Simulation summary

Formula & Space group & System & Functional & Remark & Result \\
\hline
zirconium silver germanide Zr$_{2}$Ag$_{3}$Ge & Pmm2, no. 25 & - & PBEsol & - & lowest zone-center optical phonon frequency (negative if imaginary) 52.54 cm-1 \\
magnesium silver tin selenide MgAg$_{2}$SnSe$_{4}$ & I$\bar{4}$, no. 82 & - & LDA & doubtful: the gap is so narrow that the bands may be crossed or inverted & calculated E$_{g}$ 0.12 eV \\
AgGaGeS4 & I-4 & - & SOGGA & - & ΔH$_{f}$ -0.44 eV/atom \\
Zn2SnSe4 & I-4 & at 3 GPa & r2SCAN & - & ε$_{s}$ 10.4 \\
Ba4B2O6BrCl & P3m1 & - & MACE-MPA-0 (machine-learned potential) & - & atomic volume 21.3 Å³/atom \\
GeSi$_{5}$C$_{2}$ & Pmm2, no. 25 & - & r2SCAN & - & distance from Si to its farthest first-shell neighbor 2.288 Å \\
Zr$_{2}$Ta$_{2}$SiGe & Imma, no. 74 & - & r2SCAN & - & atomic volume 18.4 Å³/atom \\
calcium iron silicide CaFe$_{2}$Si$_{2}$ & I4/mmm, no. 139 & -1% uniaxial strain along [100] & PET-OMat-S (machine-learned potential) & without LO-TO splitting & top zone-centre optical mode 398 cm-1 \\
PdAuNiSn & P3m1 & on the lattice of InAuNiSn & r2SCAN & - & mean nearest-neighbor separation 2.563 Å; mean distance d$_{avg}$ of the 6 nearest atoms from the Pd site 2.740 Å \\
SrTa2O6 & C2/m & - & r²SCAN+D3(BJ)-ATM & - & ΔH$_{f}$ -3.26 eV/atom \\
1T-PdS$_{2}$ & - & - & rVV10 & - & mean density of states in a window of roughly ±0.2 eV centred on E$_{F}$ 0.335 states/eV per atom; mean Fermi velocity ⟨v$_{F}$⟩ 3.942 10⁵ m/s \\
tetragonal WMoVCrC2 & P4mm, no. 99 & - & MACE-MPA-0 (machine-learned potential) & - & bulk modulus 358 GPa \\